{"compound": "Cu8 Ru1 S8 Se4 Sn3", "space_group": "Cm, monoclinic", "method": "r2SCAN", "formation energy per atom [eV/atom]": -0.36}
{"compound": "HoNi5Zn7", "space_group": "Imm2", "method": "r2SCAN", "incompressibility [GPa]": 134}
{"compound": "Al1 Br1 Ca2 O3", "space_group": "P4/nmm, tetragonal", "method": "HSE06", "theoretical direct gap Eg^dir [eV]": 6.24}
{"compound": "CaNi2Si3", "space_group": "I4/mmm", "method": "r2SCAN", "average energy of a set of vacancies [eV]": 1.65}
{"compound": "Pd1 Sr1 Zn1", "space_group": "Imma, orthorhombic", "system": "NSP calculation", "method": "r2SCAN", "formation energy per atom [eV/atom]": -0.47}
{"compound": "Mg1 O5 Ti2", "space_group": "C2/c, monoclinic", "method": "r²SCAN+U", "mass density [g cm⁻³]": 3.93, "energy above the convex hull of competing phases [meV per atom]": 22, "lab value": "Mg1 O5 Ti2 (Cmcm): density 3.58 g/cm³"}
{"compound": "N1 Sc2 Zr1", "space_group": "Immm, orthorhombic", "system": "(010) surface", "method": "r2SCAN", "surface energy σ [J m⁻²]": 1.40}
{"compound": "Al3 Co3 Si1", "space_group": "R-3m, rhombohedral", "system": "(11-23) surface", "method": "r2SCAN", "surface energy σ [J m⁻²]": 1.97}
{"compound": "N1 V2 Zr1", "space_group": "P4/nmm, tetragonal", "system": "(001) surface", "method": "r2SCAN", "molecular H2 adsorption energy (DFT, r2SCAN) [eV]": -0.14}
{"compound": "BaIn2", "space_group": "Imma", "method": "r²SCAN+rVV10", "mass density [g cm⁻³]": 6.37, "energy above the convex hull of competing phases [meV per atom]": -68, "atomization energy per atom [eV/atom]": 3.17, "DOS at the Fermi level [per eV per atom]": 0.18}
{"compound": "cubic perovskite BaZrO3", "method": "r2SCAN", "incompressibility [GPa]": 163}
{"compound": "ordered Ge0.5Si0.5S2", "space_group": "I-4, tetragonal", "system": "(110) surface", "method": "the study of adsorption in HSE06+D4 (starting from r²SCAN+rVV10's structures)", "CO adsorption energy (HSE06+D4) [eV]": -0.33}
{"compound": "Ca2 O8 V3", "space_group": "C2/m, monoclinic", "method": "r²SCAN+U (on a learned potential's structures, which DFT didn't relax again where its forces were small, with any size correction from that potential's own relaxations)", "3D migration barrier of interstitial H [eV]": 0.89}
{"compound": "PdAl", "space_group": "R-3", "method": "r²SCAN+rVV10", "volume per atom [Å3/atom]": 14.2}
{"compound": "Sr2Sn", "space_group": "Pnma", "method": "r2SCAN", "mass density [g cm⁻³]": 4.25, "energy above the convex hull of competing phases [meV per atom]": -65, "atomization energy per atom [eV/atom]": 3.04, "lab value": "density 4.29 g/cm³ (NiSiTi type, X-ray diffraction)"}
{"compound": "ScHf4N5", "space_group": "R-3m", "system": "interstitial S", "method": "r2SCAN", "remark": "with one N atom pushed out of its site, with the framework broken", "interstitial sulfur binding energy [eV]": -4.80}